Calculated properties

Compound & Space group & Theory & Magnetic moment [μ_B/atom] \\
\hline
orthorhombic NbVO₅ & Pnma, #62 & r2SCAN+rVV10 & 0.00 \\
α-cristobalite SiO2 & P41212 & r2SCAN meta-GGA & 0.00 \\
monoclinic La₂YRhO₆ & Pc, #7 & r2SCAN+rVV10 & 0.00 \\
triclinic InWO & P1̄, #2 & r2SCAN meta-GGA & 0.00 \\
monoclinic YPd₃Bi₃ & Cm, #8 & r2SCAN+rVV10 & 0.00 \\
orthorhombic CeLu₂MgN₄ & Cmmm, #65 & r2SCAN meta-GGA & 0.00 \\
monoclinic Sc₂NiCu & P2₁/m, #11 & r2SCAN meta-GGA & 0.00 \\
monoclinic YAg₃PdO₄ & C2/m, #12 & r2SCAN meta-GGA & 0.00 \\